Simulation summary

- trigonal Au1 In1 Ni1 Sn1 [P3m1, trigonal], under biaxial strain of +1.5% in the (112̄0) plane: r²SCAN+rVV10 volume 19 Å³ per atom
- orthorhombic La1 Mg1 [Imma, orthorhombic]: DFT-PBEsol enthalpy of formation -0.1 eV per atom; vs experiment: La1 Mg1 (Pm-3m): formation enthalpy = -5.7 kcal/mol (298 K)
- rhombohedral In1 S2 Y1 [R3̄m, rhombohedral]: DFT (r2SCAN) theoretical density 4.318 g/cm³, average nearest-neighbor distance ⟨d_NN⟩ 2.865 angstrom, unit-cell parameter a 3.984 angstrom, cell parameter along the c axis 22.48 angstrom, ⟨d_NN⟩ (S site, 6-fold coordination) 2.980 angstrom
- trigonal Cu2 Ga2 Mg1 Sc1 [P3̄m1, trigonal]: DFT-PBEsol enthalpy of formation -0.4 eV per atom
- cubic Ag1 Co1 P1 [F4̄3m, cubic]: r²SCAN+rVV10 volume 15 Å³ per atom
- rhombohedral B1 Ga4 P4 Sb1 [R3m, rhombohedral], at 3 GPa: DFT (LDA) mean density of states in a window of roughly ±0.2 eV centred on E_F 0.115 states/eV per atom
- tetragonal Au2 B1 Ba1 P1 [I4mm, tetragonal]: DFT (LDA) volume 22 Å³ per atom
- MoPd [Pmma]: HISS computed band gap 0.0 eV